Simulation summary

In experiments on KCl (Fm-3m), the mean surface energy is 0.11 J/m² (298 K). When the B2 muriate of potash (110) surface (16.3 Å thick film) is calculated with PBE+D4, the surface energy per unit area is 0.27 J/m2.

We ran PBE on the (11-20) surface of Ga3AlP3As [R3m] (9.7 Å film) (remark: doubtful: it includes the strain energy of another functional's geometry) and found that its surface energy per unit area is 0.75 J/m2.